DFT-PBEsol gives dichromium boride (Cr2B) in Fddd, no. 70 a magnetic moment of 0.00 μB per atom. r2SCAN+rVV10 gives NiHfS2 (nickel hafnium sulfide) in R3m, no. 160 a magnetic moment of 0.00 μB per atom. HSE06+D3 gives scandium bromide (ScBr3) in P63/mmc, no. 194 a magnetic moment of 0.00 μB per atom. r2SCAN+rVV10 predicts that BaLa2Te4 in P2/m has a magnetic moment of 0.00 μB per atom. DFT (r2SCAN) predicts that BeB2Se4 in I-42m, no. 121 has a magnetic moment of 0.00 μB per atom. r2SCAN+rVV10 gives Ba5Zr5Ge2S19 in P21/m, no. 11 a magnetic moment of 0.00 μB per atom. r2SCAN+rVV10 gives CaSnSe2 in R-3m a magnetic moment of 0.00 μB per atom. DFT (r2SCAN) predicts that K4LiTa3O10 in P63mc has a magnetic moment of 0.00 μB per atom. r2SCAN+rVV10 gives Cs2AgInP2 (cesium silver indium phosphide) in Ibam, no. 72 a magnetic moment of 0.00 μB per atom. r2SCAN+rVV10 predicts that Nb2Se9 (niobium selenide) in P-1, no. 2 has a magnetic moment of 0.00 μB per atom. r2SCAN+rVV10 predicts that Rb2PtP2 (rubidium platinum phosphide) in Cmcm, no. 63 has a magnetic moment of 0.00 μB per atom. DFT (r2SCAN) predicts that the Sc-Zr-Ni compound ScZr3Ni2 in Fmm2, no. 42 has a magnetic moment of 0.00 μB per atom. DFT (r2SCAN) gives HfCuSiAs in P4/nmm, no. 129 a magnetic moment of 0.00 μB per atom. DFT (r2SCAN) predicts that the Ca-Ni-In compound CaNiIn2 in Cmcm, no. 63 has a magnetic moment of 0.00 μB per atom. r2SCAN+rVV10 predicts that Ca5Zn3 in I4/mcm has a magnetic moment of 0.00 μB per atom. DFT (r2SCAN) gives RbBiF4 (rubidium bismuth fluoride) in R-3m, no. 166 a magnetic moment of 0.00 μB per atom. vdW-DF3-opt2 predicts that Ca2IBrF2 in P4mm has a magnetic moment of 0.00 μB per atom. r2SCAN+rVV10 gives Tl3SbSe3 in P213, no. 198 a magnetic moment of 0.00 μB per atom. r2SCAN+rVV10 predicts that Sr2Zn2I (strontium zinc iodide) in R-3m, no. 166 has a magnetic moment of 0.00 μB per atom. HSE06+D3 predicts that KZnSb (potassium zinc antimonide) in P4/nmm, no. 129 has a magnetic moment of 0.00 μB per atom. DFT (r2SCAN) gives mercuric chloride (HgCl2) in Pnma, no. 62 a magnetic moment of 0.00 μB per atom. DFT (r2SCAN) gives BaMg2Se2S in Cmc21 a magnetic moment of 0.00 μB per atom. DFT (r2SCAN) predicts that ZrCuSiAs-type LaMnAsO has a magnetic moment of 0.00 μB per atom. DFT (r2SCAN) predicts that the Rh-Sn compound RhSn in Pnma, no. 62 has a magnetic moment of 0.00 μB per atom.